Simulation summary

According to scalar-relativistic PBE0, a two-atom system of uncharged Cu and Ba in free space (unrestricted formalism, lowest electronic state obtained) (remark: unlike r2SCAN's) has a net number of unpaired spins (0.7 Å apart) of 1.
At the scalar-relativistic CCSD(T) level, a two-atom system of uncharged N and Lu in free space (unrestricted formalism, lowest electronic state obtained) (remark: unlike r2SCAN's) shows a net number of unpaired spins (0.2 Å apart) of 2, a net number of unpaired spins (0.25 Å apart) of 2, a net number of unpaired spins (0.35 Å apart) of 2, a net number of unpaired spins (0.4 Å apart) of 2, a net number of unpaired spins (0.45 Å apart) of 2 and a net number of unpaired spins (0.7 Å apart) of 0.00.
At the scalar-relativistic PBE0 level, a two-atom system of uncharged Fe and Hf in free space (unrestricted formalism, lowest electronic state obtained) (remark: unlike r2SCAN's) shows a net number of unpaired spins (0.3 Å apart) of 2.
According to scalar-relativistic r2SCAN, a two-atom system of uncharged Si and Kr in free space (unrestricted formalism, lowest electronic state obtained) has a net number of unpaired spins (2 Å apart) of 2, a net number of unpaired spins (2.2 Å apart) of 2, a net number of unpaired spins (2.4 Å apart) of 2, a net number of unpaired spins (2.6 Å apart) of 2 and a net number of unpaired spins (2.8 Å apart) of 2.
At the scalar-relativistic ωB97M-V level, an isolated pair of neutral Xe and Ta atoms (lowest electronic state found, spin-unrestricted) (remark: unlike r2SCAN's) shows a net number of unpaired spins (2.8 Å apart) of 3.
According to scalar-relativistic r2SCAN, a two-atom system of uncharged Sb and Hg in free space (unrestricted formalism, lowest electronic state obtained) has a net number of unpaired spins (2.6 Å apart) of 3, a net number of unpaired spins (2.8 Å apart) of 3 and a net number of unpaired spins (3 Å apart) of 3.
At the scalar-relativistic PBE0 level, an isolated pair of neutral Co and Cd atoms (lowest electronic state found, spin-unrestricted) (remark: unlike r2SCAN's) shows a net number of unpaired spins (0.45 Å apart) of 1 and a net number of unpaired spins (1.6 Å apart) of 3.
At the scalar-relativistic Hartree-Fock level, a two-atom system of uncharged V and La in free space (unrestricted formalism, lowest electronic state obtained) (remark: unlike r2SCAN's) shows a net number of unpaired spins (1.3 Å apart) of 2, a net number of unpaired spins (1.4 Å apart) of 4, a net number of unpaired spins (1.5 Å apart) of 4, a net number of unpaired spins (1.6 Å apart) of 4 and a net number of unpaired spins (1.8 Å apart) of 2.
According to scalar-relativistic r2SCAN, a two-atom system of uncharged F and Co in free space (unrestricted formalism, lowest electronic state obtained) has a net number of unpaired spins (0.125 Å apart) of 0.00, a net number of unpaired spins (0.15 Å apart) of 2, a net number of unpaired spins (0.2 Å apart) of 2, a net number of unpaired spins (0.25 Å apart) of 0.00, a net number of unpaired spins (0.3 Å apart) of 0.00 and a net number of unpaired spins (0.35 Å apart) of 2.
According to scalar-relativistic r2SCAN, an isolated pair of neutral H and V atoms (lowest electronic state found, spin-unrestricted) has a net number of unpaired spins (1.2 Å apart) of 4 and a net number of unpaired spins (1.3 Å apart) of 4.
According to scalar-relativistic MP2, a two-atom system of uncharged Ni and Ru in free space (unrestricted formalism, lowest electronic state obtained) (remark: unlike r2SCAN's) has a net number of unpaired spins (1.4 Å apart) of 0.00, a net number of unpaired spins (1.5 Å apart) of 0.00, a net number of unpaired spins (1.6 Å apart) of 0.00 and a net number of unpaired spins (1.8 Å apart) of 0.00.
According to scalar-relativistic CCSD(T), a two-atom system of uncharged H and W in free space (unrestricted formalism, lowest electronic state obtained) (remark: unlike r2SCAN's) has a net number of unpaired spins (0.5 Å apart) of 3, a net number of unpaired spins (0.6 Å apart) of 3, a net number of unpaired spins (0.7 Å apart) of 3, a net number of unpaired spins (0.8 Å apart) of 3, a net number of unpaired spins (0.9 Å apart) of 3 and a net number of unpaired spins (1 Å apart) of 3.